cubic Ta2ReOs intermetallic (Fm-3m) by DFT-r2SCAN → net spin moment 0.00 μB per atom
tetragonal TaPt intermetallic (P4/mmm) by RPA on RPBE's orbitals, for r²SCAN's lowest face → surface energy in the random phase approximation 2.71 J/m2
trigonal K2TeO3 (P-3) by DFT-r2SCAN → ΔH_f -1.64 eV atom⁻¹
monoclinic La6As5Se (C2/m) by DFT-PBEsol → net spin moment 0.00 μB per atom
hexagonal gold scandium oxide AuScO2 (P6_3/mmc) by DFT-r2SCAN → total (electronic + ionic) dielectric constant 13.6
VOCl (Pmmn) by r²SCAN+U+rVV10 → exfoliation energy per unit area 14.7 meV/Å²
Mg8ZnBe7Te16 (I-4), (100) surface by DFT-r2SCAN → specific surface energy 0.38 J/m2
(10-12)-oriented trigonal Er3As2Te surface (P-3m1) by r²SCAN+rVV10 → WF 3.15 eV
FeGe2 (I4/mcm) by the RPA on formation and cohesion (on r²SCAN's orbitals) → ACFDT-RPA formation energy 0.02 eV atom⁻¹, RPA atomization energy per atom 3.96 eV atom⁻¹
rhombohedral strontium scandium oxide Sr3Sc4O9 (R3) by DFT-HSE06 → theoretical lowest direct bandgap 5.40 eV
tetragonal MgTi2Rh3 intermetallic (P4/mmm) by DFT-r2SCAN → cell volume per atom 14.8 Å³ per atom
cubic NdMg2Ag intermetallic (Fm-3m), (111) surface by DFT-r2SCAN → specific surface energy 0.88 J/m2
Y3PdSi3 (C2/m) by DFT-r2SCAN → B_0 101 GPa
orthorhombic Sc6Co2Al intermetallic (Immm), non-spin-polarized by DFT-r2SCAN → theoretical band gap E_g 0.00 eV
Sm2W3Si4 (P21/c) by DFT-r2SCAN → net transport spin polarization along the majority-spin direction 0.00 %, lowest intraband plasma frequency over all polarization directions 1.69 eV, largest principal plasma frequency 2.37 eV, ρ × λ 38.2 10⁻¹⁶ Ω m², product of bulk resistivity and mean free path along the most favourable axis 32.1 10⁻¹⁶ Ω m², resistivity–mean free path product along the least favorable axis 58.9 10⁻¹⁶ Ω m²
Dy5Tl3 (P63/mcm) by DFT-r2SCAN (remark: 4f moments left out) → net spin moment 0.00 μB per atom